β-Si₃N₄, Si-site Ge next to Si-site C, charge +1, spin 1/2, about C1 symmetry, nucleus: Ge with 4 N at 1.80 to 1.90 Å, part of the defect, 3.34 Å from the atom with the most spin; r2SCAN on HSE06 geometries; ⁷³Ge NQCC (eQV_zz/h) -25.5 MHz; spin density integrated over the atom's Voronoi cell -0.001 electrons
CHNH/NiAl(100) (Al-terminated); RPBE//rev-vdW-DF2 (remark: the same calculation in rev-vdW-DF2 missed its lab check); formation energy referenced to gas-phase CH₄, NH₃ and H₂ 0.56 eV